Relaxed structures from a DFT study of the aqueous cleavage of the Ge-Si bond of Ge(OH)F2-SiH3 (a cluster model of SiGe) by water; 3 further explicit waters

They can include metastable forms and fragments. Learned potentials proposed many of the starting structures.

The reactants' complex (2 F, 1 Ge, 12 H, 5 O and 1 Si atoms, singlet), relaxed in B3LYP-D4 in a continuum of water:
21
pbc="F F F"
O -0.577 1.348 -0.674
Ge -1.811 0.312 0.071
F -3.27 1.275 -0.366
F -2.122 -0.974 -1.122
Si -1.93 -0.231 2.395
O 0.185 -1.375 0.603
O 2.368 -0.576 -0.886
O 0.782 0.372 -2.887
O 1.741 1.604 0.672
H 0.242 1.455 -0.112
H -0.691 0.286 3.01
H -3.126 0.451 2.94
H -2.055 -1.699 2.498
H 0.992 -1.182 0.069
H -0.084 -2.267 0.341
H 3.161 -1.078 -1.123
H 1.925 -0.314 -1.732
H 0.259 -0.311 -3.333
H 0.189 0.729 -2.185
H 2.161 0.837 0.221
H 1.662 1.338 1.601

The products' complex (2 F, 1 Ge, 12 H, 5 O and 1 Si atoms, singlet), relaxed in B3LYP-D4 in a continuum of water:
21
pbc="F F F"
O -0.783 3.454 1.183
Ge -0.326 1.812 0.63
F -1.485 1.925 -0.821
F 0.793 1.648 2.066
Si -0.851 -1.796 -2.12
O 0.317 -1.651 1.547
O -1.221 0.339 1.233
O 2.185 -0.876 0.099
O 1.081 1.525 -0.47
H -0.358 -0.863 1.469
H -1.5 -2.261 -3.372
H -0.019 -0.604 -2.41
H 0.002 -2.88 -1.577
H 1.873 0.036 -0.149
H 0.591 -1.718 2.479
H 3.021 -0.752 0.576
H -1.944 0.106 0.626
H -1.897 -1.444 -1.129
H -1.429 3.839 0.569
H 1.167 -1.358 0.966
H 0.783 1.52 -1.395

An intermediate (2 F, 1 Ge, 12 H, 5 O and 1 Si atoms, singlet), relaxed in B3LYP-D4 in a continuum of water:
21
pbc="F F F"
O 1.236 0.064 -1.414
Ge -0.307 -0.791 -0.946
F 0.451 -1.021 0.797
F -1.057 -0.359 -2.651
Si -0.731 -3.116 -1.292
O -1.515 0.357 -0.17
O 0.449 0.491 2.977
O -0.439 2.184 1.261
O 1.636 2.456 -0.199
H 1.2 0.276 -2.361
H -2.188 -3.282 -1.512
H -0.293 -3.92 -0.128
H 0.01 -3.531 -2.509
H -0.945 1.502 0.677
H -2.115 0.699 -0.853
H -0.191 0.174 3.633
H 0.465 -0.195 2.264
H 0.416 2.384 0.717
H -0.121 1.62 2.054
H 1.576 1.571 -0.651
H 2.464 2.437 0.306

The products' complex (2 F, 1 Ge, 12 H, 5 O and 1 Si atoms, singlet), relaxed in B3LYP-D4 in a continuum of water:
21
pbc="F F F"
O -1.868 -0.821 -2.542
Ge -0.485 -0.671 -1.489
F -0.885 -1.276 0.114
F -0.151 1.019 -1.136
Si -3.106 0.784 1.38
O 0.876 -1.479 -2.181
O 2.202 1.153 0.524
O 1.003 -0.679 2.31
O 3.119 -0.983 -0.928
H -2.676 -0.425 -2.169
H -4.153 1.726 1.85
H -3.313 -0.537 2.02
H -3.206 0.646 -0.095
H 2.715 1.938 0.771
H 1.752 -1.293 -1.703
H 0.295 -0.997 1.728
H 1.453 1.48 -0.005
H -1.771 1.315 1.742
H 1.462 -0.006 1.765
H 2.916 -0.169 -0.407
H 3.819 -0.724 -1.548

An intermediate (2 F, 1 Ge, 12 H, 5 O and 1 Si atoms, singlet), relaxed in B3LYP-D4 in a continuum of water:
21
pbc="F F F"
O 0.227 1.325 -0.791
Ge -0.527 1.316 0.828
F -2.151 0.606 0.641
F -1.128 3.021 0.776
Si 0.582 1.024 2.924
O 0.06 -1.153 0.818
O -1.432 0.079 -2.653
O -1.529 -2.219 -1.148
O 2.297 -0.499 -0.777
H 1.004 0.715 -0.842
H -0.254 0.103 3.721
H 1.912 0.454 2.62
H 0.695 2.352 3.568
H 0.931 -1.171 0.373
H -0.555 -1.572 0.164
H -0.831 0.588 -2.061
H -0.949 -0.009 -3.489
H -2.45 -2.372 -0.89
H -1.556 -1.432 -1.748
H 3.15 -0.196 -0.43
H 2.507 -0.961 -1.604
